Formula, Symmetry, Method, Elastic-constant Debye temperature T_D [K]
ZnAlBS4, I-4, PBEsol, 419.4